When Cr$_3$Ir (space group Pm$\bar{3}$n) (+3% biaxial strain in the (001) plane) is calculated with DFT-r2SCAN (remark: doubtful), the mean nearest-neighbor separation is 2.338 Å and the (001) out-of-plane strain is -2.349 %.

We ran r2SCAN+rVV10 on AgCuSe$_6$ (space group C2/m) (+2% biaxial strain in the (100) plane, other dimensions held) and found that its mean nearest-neighbor separation is 2.386 Å, its shortest Ag–X distance (X in the first shell) is 2.636 Å and its d$_{max}$ from Ag to its first coordination shell is 2.636 Å.

When CrNb$_2$AlC$_3$ (space group R3m) (on the lattice of TiNb2AlC3) is calculated with DFT-PBEsol, the mean nearest-neighbor separation is 2.099 Å and the average distance from the Cr site to its 3 nearest neighbors is 1.936 Å.

When CoRu$_5$Sn$_6$ (space group C2/m) (+2.4% biaxial strain in the (001) plane, other dimensions held) is calculated with DFT-PBEsol, the mean nearest-neighbor separation is 2.703 Å, the shortest Ru–X distance (X in the first shell) is 2.679 Å and the d$_{max}$ from Ru to its first coordination shell is 2.889 Å.

We ran HSE06+D3 on Ti$_3$Br$_2$Cl$_4$ (space group P3m1) (on the lattice of Zr3Br2Cl4) and found that its mean nearest-neighbor separation is 2.529 Å and its average distance from the Ti site to its 6 nearest neighbors is 2.529 Å.

When MgPb$_2$ZnTe$_4$ (space group Pmm2) (on the lattice of MgCd2ZnTe4) is calculated with DFT-HSE06, the mean nearest-neighbor separation is 2.725 Å and the average distance from the Pb site to its 4 nearest neighbors is 3.016 Å.

When CoCu$_3$ (space group Pm$\bar{3}$m) (spins tetrahedral) is calculated with DFT-PBEsol, the mean nearest-neighbor separation is 2.505 Å.

When CsLiHg$_4$Bi$_2$ (space group P3m1) (on the lattice of CsNa4LiBi2) is calculated with DFT-r2SCAN, the mean nearest-neighbor separation is 3.152 Å and the mean radius of the first coordination shell around the mercury site is 3.392 Å.

When V$_7$Co (space group Pm$\bar{3}$) (on the lattice of Ta7Co) is calculated with DFT-r2SCAN, the mean nearest-neighbor separation is 2.661 Å and the mean radius of the first coordination shell around the vanadium site is 2.993 Å.

When Ti3Sn (space group Cmcm) (+2.25% shear strain between [100] and [010]) is calculated with DFT-r2SCAN, the mean nearest-neighbor separation is 2.816 Å, the shortest Sn–X distance (X in the first shell) is 2.861 Å and the d$_{max}$ from Sn to its first coordination shell is 3.084 Å.

When Li$_4$CdN$_2$ (space group C2/m) (+2.4% biaxial strain in the (0001) plane, other dimensions held) is calculated with DFT-r2SCAN, the mean nearest-neighbor separation is 2.065 Å, the shortest Li–X distance (X in the first shell) is 2.026 Å and the d$_{max}$ from Li to its first coordination shell is 2.535 Å.

When ordered Mg$_{0.5}$Zn$_{1.5}$La (space group P4/mmm) (+3% shear strain between [110] and [001]) is calculated with DFT-r2SCAN, the mean nearest-neighbor separation is 3.015 Å, the shortest Mg–X distance (X in the first shell) is 2.848 Å and the d$_{max}$ from Mg to its first coordination shell is 2.932 Å.

We ran DFT-PBEsol on Fe3Ge (space group Pm-3m) (spins 120° order) and found that its mean nearest-neighbor separation is 2.534 Å.

We ran DFT-r2SCAN on Ti2ZrRuN4 (space group P-6m2) (on the lattice of Ti2MoRuN4) and found that its mean nearest-neighbor separation is 2.110 Å and its average distance from the Zr site to its 6 nearest neighbors is 2.251 Å.

When Tl$_2$CuCl$_2$Br$_2$ (space group I4/mmm) (+2% biaxial strain in the (110) plane, other dimensions held) is calculated with DFT-r2SCAN, the mean nearest-neighbor separation is 2.739 Å, the shortest Cu–X distance (X in the first shell) is 2.454 Å and the d$_{max}$ from Cu to its first coordination shell is 2.568 Å.

When BaCu$_2$Bi$_4$ (space group Cmmm) (+1.6% biaxial strain in the (010) plane, other dimensions held) is calculated with r2SCAN+D3(BJ), the mean nearest-neighbor separation is 2.874 Å, the shortest Cu–X distance (X in the first shell) is 2.583 Å and the d$_{max}$ from Cu to its first coordination shell is 2.583 Å.

When Cr$_6$FeCoB$_4$ (space group Amm2) (+1.6% biaxial strain in the (001) plane, other dimensions held) is calculated with DFT-r2SCAN, the mean nearest-neighbor separation is 2.154 Å, the shortest B–X distance (X in the first shell) is 2.088 Å and the d$_{max}$ from B to its first coordination shell is 2.209 Å.

When Cu6GaSb (space group Pmm2) (+4.5% shear strain between [001] and [100]) is calculated with DFT-r2SCAN, the mean nearest-neighbor separation is 2.561 Å, the shortest Sb–X distance (X in the first shell) is 2.657 Å and the d$_{max}$ from Sb to its first coordination shell is 2.776 Å.

When Mn3Co3Ni2 (space group Immm) (+3% biaxial strain in the (100) plane, other dimensions held) is calculated with DFT-PBEsol, the mean nearest-neighbor separation is 2.453 Å, the shortest Mn–X distance (X in the first shell) is 2.439 Å and the d$_{max}$ from Mn to its first coordination shell is 2.922 Å.

We ran DFT-r2SCAN on ordered Hf$_3$Te$_{0.75}$S$_{0.25}$ (space group P1) (+3.6% biaxial strain in the (001) plane, other dimensions held) and found that its mean nearest-neighbor separation is 2.836 Å, its shortest Hf–X distance (X in the first shell) is 2.663 Å and its d$_{max}$ from Hf to its first coordination shell is 3.720 Å.

When SiO$_2$ (space group Cc) (+4.5% shear strain between [010] and [001]) is calculated with DFT-HSE06, the mean nearest-neighbor separation is 1.606 Å, the shortest Si–X distance (X in the first shell) is 1.603 Å and the d$_{max}$ from Si to its first coordination shell is 1.613 Å.

We ran DFT-HSE06 on PdNb2O6 (space group C2/m) (on the lattice of CuNb2O6) and found that its mean nearest-neighbor separation is 1.856 Å and its average distance from the Pd site to its 2 nearest neighbors is 1.951 Å.

When MnIrCoAl (space group P4/nmm) (+2.4% uniaxial strain along [001], other dimensions held) is calculated with DFT-PBEsol, the mean nearest-neighbor separation is 2.539 Å, the shortest Al–X distance (X in the first shell) is 2.557 Å and the d$_{max}$ from Al to its first coordination shell is 2.577 Å.

We ran DFT-r2SCAN on Ca2PdAu3Cd2 (space group P3m1) (on the lattice of Ca2PdAu3In2) and found that its mean nearest-neighbor separation is 2.877 Å and its average distance from the Cd site to its 6 nearest neighbors is 2.834 Å.

When TiMn2Se6 (space group P-3m1) (on the lattice of TiMn2S6) is calculated with rev-vdW-DF2, the mean nearest-neighbor separation is 2.435 Å and the average distance from the Se site to its 3 nearest neighbors is 2.435 Å.

We ran DFT-HSE06 on monoclinic Ga2S3 (space group Cc) (+1.12% shear strain between [001] and [010]) and found that its mean nearest-neighbor separation is 2.245 Å, its shortest S–X distance (X in the first shell) is 2.199 Å and its d$_{max}$ from S to its first coordination shell is 2.337 Å.

We ran DFT-PBEsol on TiMnFePt (space group Pmmm) (+2.4% uniaxial strain along [001], other dimensions held) and found that its mean nearest-neighbor separation is 2.595 Å, its shortest Fe–X distance (X in the first shell) is 2.595 Å and its d$_{max}$ from Fe to its first coordination shell is 2.821 Å.

We ran DFT-r2SCAN on IrCu3 (space group C2/m) (+2% biaxial strain in the (001) plane, other dimensions held) and found that its mean nearest-neighbor separation is 2.593 Å, its shortest Cu–X distance (X in the first shell) is 2.585 Å and its d$_{max}$ from Cu to its first coordination shell is 2.672 Å.

We ran DFT-r2SCAN on MgAl2P2 (space group P63/mmc) (on the lattice of MgIn2P2) and found that its mean nearest-neighbor separation is 2.587 Å and its average distance from the Al site to its 4 nearest neighbors is 2.563 Å.

When a 2D sheet of ordered Hf$_{0.75}$Ti$_{0.25}$S$_2$ (-3% biaxial strain in its plane) is calculated with DFT-HSE06, the mean nearest-neighbor separation is 2.470 Å, the thickness between the outermost atoms is 3.034 Å, the shortest S–X distance (X in the first shell) is 2.404 Å and the d$_{max}$ from S to its first coordination shell is 2.533 Å.

We ran r2SCAN+rVV10 on VSn$_2$S$_2$Se$_4$ (space group C2/m) (on the lattice of TaSn2S2Se4) and found that its mean nearest-neighbor separation is 2.562 Å and its average distance from the V site to its 6 nearest neighbors is 2.564 Å.

We ran DFT-r2SCAN on InHfTi2N4 (space group P2/m) (+6.75% shear strain between [001] and [010]) and found that its mean nearest-neighbor separation is 2.155 Å, its shortest N–X distance (X in the first shell) is 2.129 Å and its d$_{max}$ from N to its first coordination shell is 2.306 Å.